Q: What does RPBE//r2SCAN+rVV10 give for the reaction Zr(CH3)3* + F* + Al(CH3)3(g) → Zr(CH3)4* + AlF(CH3)2(g) at a top Zr atom (originally bonded to 6 F) on β-ZrF4(-111) (1.80 nm² cell) (remark: not checked against measurements)?
A: The reaction energy of the ligand's uptake is 0.47 eV.

Task: estimate the ωB97M-V//r2SCAN+rVV10 result for the reaction Al(acac)* + Hacac(g) → Al(acac)2* + H* (on O) at a top Al atom (originally bonded to 3 O) on bare amorphous Al2O3 (1.11 nm² cell) (remark: not checked against measurements; a state may be metastable; one patch of a glass that a learned potential made).
Answer: reaction energy of the ligand's uptake -2.13 eV

Q: What does rev-vdW-DF2//r2SCAN+rVV10 give for the reaction Ga(OiPr)2* + F* + iPrOH(g) → Ga(OiPr)3* + HF(g) at a top Ga atom (originally bonded to 3 F and 2 O) on β-Ga2O3(010) slab with a fluorinated surface holding 11.6 F per nm² (1.37 nm^2 surface supercell) (remark: not checked against measurements; a state may be metastable; the surface is metastable, as it has a lower form)?
A: The reaction energy of the ligand's uptake is 0.46 eV.

Task: estimate the HSE06-D3(BJ)//r2SCAN+rVV10 result for the reaction Ti(HCOO)3* + HCOOH(g) → Ti(HCOO)4* + H* (on O) at a top Ti atom (originally bonded to 5 O) on pristine anatase TiO2(101) (1.55 nm^2 surface supercell) (remark: not checked against measurements; a state may be metastable; the last uptake includes an O atom's return to its site).
Answer: reaction energy of the ligand's uptake -1.11 eV

Q: What does HSE06-D3(BJ)//r2SCAN+rVV10 give for the reaction Zn(CH3)* + F* + Al(CH3)3(g) → Zn(CH3)2* + AlF(CH3)2(g) at the added Zn atom (originally bonded to 5 F) on ZnF2(110) with one added ZnF2 unit (1.65 nm² cell) (remark: not checked against measurements; a state may be metastable)?
A: The reaction energy of the ligand's uptake is -0.18 eV.

Task: estimate the rev-vdW-DF2//r2SCAN+rVV10 result for the reaction Hf(CH3)3* + Cl* + CH4(g) → Hf(CH3)4* + HCl(g) at a top Hf atom (originally bonded to 4 O and 3 Cl) on Cl-terminated m-HfO2(-111) (9.2 Cl nm⁻²) (1.31 nm^2 surface supercell) (remark: not checked against measurements; includes the strain of a crowded layer; may include a rearrangement of the surface).
Answer: reaction energy of the ligand's uptake 2.42 eV

Task: estimate the HSE06-D3(BJ)//r2SCAN+rVV10 result for the reaction In* + F* + Si(CH3)3(OCH3)(g) → In(OCH3)* + SiF(CH3)3(g) at a top In atom (originally bonded to 3 O and 3 F) on fluorinated (111) surface of cubic bixbyite In2O3, 3.4 F atoms/nm² (1.78 nm^2 surface supercell) (remark: not checked against measurements).
Answer: reaction energy of the ligand's uptake -0.52 eV

Task: estimate the ωB97M-V//r2SCAN+rVV10 result for the reaction ZnCl* + F* + SiCl4(g) → ZnCl2* + SiFCl3(g) at a top Zn atom (originally bonded to 4 F and 1 O) on F-terminated wurtzite ZnO(10-10) with 11.9 F/nm² (1.34 nm^2 surface supercell) (remark: not checked against measurements; a state may be metastable; the surface is metastable, as it has a lower form).
Answer: reaction energy of the ligand's uptake -0.96 eV

Task: estimate the rev-vdW-DF2//r2SCAN+rVV10 result for the reaction Si* + F* + H2(g) → SiH* + HF(g) at a top Si atom (originally bonded to 3 N and 1 F) on F/NH-terminated β-Si3N4(0001) (6.0 F/nm², 6.0 NH/nm²) (1.50 nm^2 surface supercell) (remark: not checked against measurements).
Answer: reaction energy of the ligand's uptake 1.44 eV

Q: What does rev-vdW-DF2//r2SCAN+rVV10 give for the reaction Hf* + TMEDA(g) → Hf(TMEDA)* (TMEDA = tetramethylethylenediamine) at a top Hf atom (originally bonded to 6 F) on non-crystalline HfF4 (1.39 nm^2 surface supercell) (remark: not checked against measurements; one site of one small amorphous model)?
A: The reaction energy of the ligand's uptake is -1.95 eV.

Task: estimate the RPBE//r2SCAN+rVV10 result for the reaction HfCl* + F* + SiCl4(g) → HfCl2* + SiFCl3(g) at a top Hf atom (originally bonded to 6 F) on HfF4(100) (1.52 nm^2 surface supercell) (remark: not checked against measurements; a state may be metastable).
Answer: reaction energy of the ligand's uptake 0.15 eV

Task: estimate the r2SCAN+rVV10 result for the reaction Al(Me2amd)2* + F* + H(Me2amd)(g) → Al(Me2amd)3* + HF(g) (Me2amd = N,N'-dimethylacetamidinate) at the added Al atom (originally bonded to 5 F) on α-AlF3(01-12) + 1 AlF3 (1.92 nm^2 surface supercell) (remark: not checked against measurements; a state may be metastable).
Answer: reaction energy of the ligand's uptake 1.13 eV

Q: What does r2SCAN+rVV10 give for the reaction Sc* + F* + Sn(acac)2(g) → Sc(acac)* + SnF(acac)(g) at a top Sc atom (originally bonded to 5 F) on ScF3(100) at its fivefold site (1.62 nm² cell) (remark: not checked against measurements)?
A: The reaction energy of the ligand's uptake is -1.11 eV.

Q: What does rev-vdW-DF2//r2SCAN+rVV10 give for the reaction YCl* + F* + HCl(g) → YCl2* + HF(g) at a top Y atom (originally bonded to 8 F) on YF3(010) (1.66 nm^2 surface supercell) (remark: not checked against measurements)?
A: The reaction energy of the ligand's uptake is 0.16 eV.

Task: estimate the ωB97M-V//r2SCAN+rVV10 result for the reaction Ca* + Hhfac(g) → Ca(hfac)* + H* (on O) at a top Ca atom (originally bonded to 5 O) on bare CaO(100) (1.37 nm² cell) (remark: not checked against measurements).
Answer: reaction energy of the ligand's uptake -3.14 eV

Task: estimate the HSE06-D3(BJ)//r2SCAN+rVV10 result for the reaction Hf(NH3)* + NH3(g) → Hf(NH3)2* at a top Hf atom (originally bonded to already come out onto the surface, 6.3 Å from its site, and has 6 F) on fluorinated monoclinic HfO2(-111), with 18.3 F per nm² (in a rebuilt form of the surface, 1.31 nm² cell) (remark: not checked against measurements; the surface has many rebuilt forms, and lower ones may exist; the surface is metastable, as it has a lower form).
Answer: reaction energy of the ligand's uptake -1.53 eV

Q: What does HSE06-D3(BJ)//r2SCAN+rVV10 give for the reaction Al* + F* + SiBr4(g) → AlBr* + SiFBr3(g) at a top Al atom (originally bonded to 4 F and 2 O) on amorphous AlOF (in a rebuilt form of the surface, 1.39 nm² cell) (remark: not checked against measurements; one site of one small amorphous model)?
A: The reaction energy of the ligand's uptake is -0.36 eV.

Q: What does HSE06-D3(BJ)//r2SCAN+rVV10 give for the reaction Cu* + CH3CN(g) → Cu(CH3CN)* at a top Cu atom (originally bonded to 4 Cl) on CuCl2(001) (1.67 nm^2 surface supercell) (remark: not checked against measurements; a lower magnetic state may exist; a state may be metastable; another spin state is close in energy; includes a change of distant moments)?
A: The reaction energy of the ligand's uptake is 0.48 eV.

Task: estimate the rev-vdW-DF2//r2SCAN+rVV10 result for the reaction CuCl* + pyridine(g) → CuCl(py)* (py = pyridine) at the added Cu atom (originally bonded to 3 Cu) on adatom on Cu(111) (1.37 nm^2 surface supercell) (remark: not checked against measurements).
Answer: reaction energy of the ligand's uptake -1.35 eV

Task: estimate the HSE06-D3(BJ)//r2SCAN+rVV10 result for the reaction Ni(CH3)* + Cl* + CH4(g) → Ni(CH3)2* + HCl(g) at the added Ni atom (originally bonded to 4 Cl) on NiCl2(10-14) with one added NiCl2 unit (1.44 nm² cell) (remark: not checked against measurements; another spin state is close in energy).
Answer: reaction energy of the ligand's uptake 1.46 eV

Task: estimate the ωB97M-V//r2SCAN+rVV10 result for the reaction Li* + F* + Ga(NMe2)3(g) → Li(NMe2)* + GaF(NMe2)2(g) at a top Li atom (originally bonded to 5 F) on LiF(100) (1.18 nm^2 surface supercell) (remark: not checked against measurements).
Answer: reaction energy of the ligand's uptake 2.24 eV

Q: What does RPBE//r2SCAN+rVV10 give for the reaction Sn* + F* + SiCl4(g) → SnCl* + SiFCl3(g) at a top Sn atom (originally bonded to 6 F) on SnF4(001) (1.65 nm^2 surface supercell) (remark: not checked against measurements)?
A: The reaction energy of the ligand's uptake is -0.66 eV.

Task: estimate the ωB97M-V//r2SCAN+rVV10 result for the reaction Y(CH3)2* + F* + Al(CH3)3(g) → Y(CH3)3* + AlF(CH3)2(g) at a top Y atom (originally bonded to 3 O and 3 F) on fluorinated bixbyite Y2O3(111), with 3.1 F per nm² (1.94 nm² cell) (remark: not checked against measurements; a state may be metastable).
Answer: reaction energy of the ligand's uptake 0.93 eV

Task: estimate the r2SCAN+rVV10 result for the reaction Ga* + F* + SiCl4(g) → GaCl* + SiFCl3(g) at a top Ga atom (originally bonded to 5 F) on 5-fold site on the GaF3(01-12) surface (2.01 nm^2 surface supercell) (remark: not checked against measurements; a state may be metastable).
Answer: reaction energy of the ligand's uptake -0.59 eV

Task: estimate the HSE06-D3(BJ)//r2SCAN+rVV10 result for the reaction Sc* + Hhfac(g) → Sc(hfac)* + H* (on O) at a top Sc atom (originally bonded to 5 O) on bare (111) facet of bixbyite-structured Sc2O3 (1.67 nm^2 surface supercell) (remark: not checked against measurements; a state may be metastable).
Answer: reaction energy of the ligand's uptake -2.74 eV

Task: estimate the RPBE//r2SCAN+rVV10 result for the reaction Al* + F* + Hacac(g) → Al(acac)* + HF(g) at a top Al atom (originally bonded to 3 N and 3 F) on AlN(0001), with three F for every four top Al atoms (1.33 nm^2 surface supercell) (remark: not checked against measurements; the polar slab has an unscreened field).
Answer: reaction energy of the ligand's uptake -1.07 eV

Task: estimate the r2SCAN+rVV10 result for the reaction Ca* + F* + Hacac(g) → Ca(acac)* + HF(g) at a top Ca atom (originally bonded to 7 F) on CaF2(111) (1.52 nm² cell) (remark: not checked against measurements).
Answer: reaction energy of the ligand's uptake 0.50 eV

Q: What does RPBE//r2SCAN+rVV10 give for the reaction LaBr* + F* + HBr(g) → LaBr2* + HF(g) at a top La atom (originally bonded to 9 F) on LaF3(0001) (1.33 nm^2 surface supercell) (remark: not checked against measurements)?
A: The reaction energy of the ligand's uptake is 0.06 eV.

Task: estimate the HSE06-D3(BJ)//r2SCAN+rVV10 result for the reaction Fe* + CO(g) → Fe(CO)* at a top Fe atom (originally bonded to 5 Cl) on FeCl2(10-14) (1.50 nm^2 surface supercell) (remark: not checked against measurements; another spin state is close in energy).
Answer: reaction energy of the ligand's uptake -0.42 eV

Q: What does RPBE//r2SCAN+rVV10 give for the reaction Ga* + F* + Sn(acac)2(g) → Ga(acac)* + SnF(acac)(g) at a top Ga atom (originally bonded to 3 N and 3 F) on GaN(0001), with three F for every four top Ga atoms (1.40 nm^2 surface supercell) (remark: not checked against measurements; the polar slab has an unscreened field)?
A: The reaction energy of the ligand's uptake is -1.13 eV.

Task: estimate the rev-vdW-DF2//r2SCAN+rVV10 result for the reaction CoCl2(PMe3)* + PMe3(g) → CoCl2(PMe3)2* at the added Co atom (originally bonded to 3 Co) on Co(0001) with an adatom (1.31 nm² cell) (remark: not checked against measurements; a ligand lies nearer to the terrace than to the adatom; a state may be metastable).
Answer: reaction energy of the ligand's uptake -1.14 eV